With HSE06-D3(BJ)//r2SCAN+rVV10 with a CCSD(T) cluster correction, we obtain for the etch step (*N)3SiF + HF(g) → (*N)2SiF2 + *NH (HF breaking the Si-N back bond) on β-Si3N4(10-10) surface with 4.5 NH2 groups and 4.5 NH groups per nm² (simulation box with 1.32 nm² in-plane area) (remark: not checked against measurements) an adsorption energy before reaction (negative if bound) of -0.89 eV and a reaction energy (from the separated reactants to the product) of -0.31 eV. With r2SCAN+rVV10, we obtain for the etch step (*O)2SiF2 + H2O(g) → (*O)SiF2(OH) + *OH (H2O breaking the Si-O back bond; once the site has reacted with 1 HF) on amorphous SiO2 with 4.1 F per nm² (at the Si that starts bonded to F at 1.56, F at 1.57, O at 1.60 and O at 1.60 Å, whose 1.60 Å bond breaks, 1.45 nm² cell) (remark: not checked against measurements; one patch of a glass that a learned potential made; one site of one small amorphous model; the surface is metastable, as it has a lower form) an adsorption energy before reaction (negative if bound) of -0.49 eV, a reaction energy (from the separated reactants to the product) of -0.43 eV and a reaction energy (from the separated reactants to the product, at the best site found) of -0.50 eV. Calculations on the etch step HCl(g) → Cl (held as an anion, near the surface but with no covalent bond to it) + H (on 1 OH), with the surface's O-H formed, and O-H parted (HCl splitting its H-Cl bond, starting over Al and O) on amorphous Al2O3 with 7.2 OH per nm² (1.11 nm² cell) with RPBE//r2SCAN+rVV10 (remark: not checked against measurements; one patch of a glass that a learned potential made; the surface is metastable, as it has a lower form) yield an adsorption energy before reaction (negative if bound) of -0.09 eV and a reaction energy (from the separated reactants to the product) of -0.51 eV. Calculations on the reaction O-H* + SiH3(NiPr2) → O-SiH3* + HNiPr2 (first ligand exchange) on hydroxylated monoclinic ZrO2(001), with 7.5 bridging OH per nm² (1.07 nm² cell) with rev-vdW-DF2//r2SCAN+rVV10 (remark: not checked against measurements; other bonds change too) yield an adsorption energy before reaction (negative if bound) of -0.79 eV, a reaction energy (from the separated reactants to the separated products) of -0.69 eV, a reaction energy (from the separated reactants to the adsorbed products, before desorption) of -1.35 eV and a desorption energy of the gaseous product of 0.66 eV. With HSE06-D3(BJ)//r2SCAN+rVV10, we obtain for the reaction SnCl2(g) → SnCl2* (addition to dangling bonds; the Sn atom bridges the two sites) at the two atoms of one dimer (bare Ge and bare Ge) on adsorbate-free Ge(001)-(2×1) (slab model with a 2.56 nm² lateral cell) (remark: not checked against measurements; one of the step's bonds has already formed) an adsorption energy before reaction (negative if bound) of -1.09 eV. Calculations on the reaction Si-H* + Cu(dmap)2 → Si-Cu(dmap)* + Hdmap (ligand exchange on a hydrogen-ended surface; dmap = 1-dimethylamino-2-propoxo) on H-terminated Si(100)-(2×1) with one H per dimer atom (slab model with a 1.18 nm² lateral cell) with rev-vdW-DF2//r2SCAN+rVV10 (remark: not checked against measurements) yield an adsorption energy before reaction (negative if bound) of -0.66 eV, a reaction energy (from the separated reactants to the separated products) of 0.17 eV, a reaction energy (from the separated reactants to the separated products, at the best site found) of -0.13 eV, a reaction energy (from the separated reactants to the adsorbed products, before desorption) of -0.70 eV and a desorption energy of the gaseous product of 0.87 eV. With rev-vdW-DF2//r2SCAN+rVV10, we obtain for the reaction Zn(C2H5)2(g) → ZnC2H5* + C2H5* (dissociative adsorption; ZnC2H5 goes to the Sb atom and C2H5 to the Ga atom) at two bonded surface atoms (bare Ga and bare Sb) on clean GaSb(110) (1.58 nm² cell) (remark: not checked against measurements) an adsorption energy before reaction (negative if bound) of -0.64 eV and a reaction energy (from the separated reactants to the product) of -1.10 eV. With r2SCAN+rVV10, we obtain for the reaction H2(g) + Cl* → H* + HCl(g) (exchange with a surface group; the molecule's H atom bonds to the surface group's Cl atom, and the rest of the molecule stays on the surface) at a surface In atom on otherwise uncovered (110) surface of InAs (H bonded to a neighbouring As, A = 1.57 nm² per cell) (remark: not checked against measurements) an adsorption energy before reaction (negative if bound) of -0.11 eV, a reaction energy (from the separated reactants to the separated products) of 1.29 eV, a reaction energy (from the separated reactants to the adsorbed products, before desorption) of 1.05 eV and a desorption energy of the gaseous product of 0.24 eV. Calculations on the reaction Si2H6(g) → SiH3* + SiH3* (dissociative adsorption) at the two atoms of one dimer (bare Si and bare Si) on otherwise H-covered 3C-SiC(001)-2×1 (slab model with a 1.52 nm² lateral cell) with rev-vdW-DF2//r2SCAN+rVV10 (remark: not checked against measurements) yield an adsorption energy before reaction (negative if bound) of -0.59 eV and a reaction energy (from the separated reactants to the product) of -2.76 eV. Calculations on the reaction O-H* + TiI4 → O-TiI3* + HI (first ligand exchange) on hydroxylated anatase TiO2(001), with 4.7 terminal OH per nm² (1.28 nm² cell) with rev-vdW-DF2//r2SCAN+rVV10 (remark: not checked against measurements; other bonds change too) yield an adsorption energy before reaction (negative if bound) of -0.73 eV. With RPBE//r2SCAN+rVV10, we obtain for the ligand transfer F* + Hacac → acac* + HF, which hands acac to a top Ba atom (originally bonded to 7 F) on BaF2 surface with (111) orientation (periodic surface cell, 1.48 nm² in area) (remark: not checked against measurements) an adsorption energy before reaction (negative if bound) of 0.07 eV, a reaction energy (from the separated reactants to the separated products) of 1.03 eV, a reaction energy (from the separated reactants to the adsorbed products, before desorption) of 0.56 eV and a desorption energy of the gaseous product of 0.48 eV. Calculations on the reaction AsH3(g) → AsH2* + H* (dissociative adsorption; AsH2 goes to the B atom and H to the Ge atom) at the two atoms of one dimer (bare Ge and bare B) on adsorbate-free Ge(001)-(2×1) (slab model with a 2.56 nm² lateral cell) with r2SCAN+rVV10 (remark: not checked against measurements) yield an adsorption energy before reaction (negative if bound) of -0.90 eV, a reaction energy (from the separated reactants to the product) of -1.58 eV and a reaction energy (from the separated reactants to the product, at the best site found) of -1.96 eV.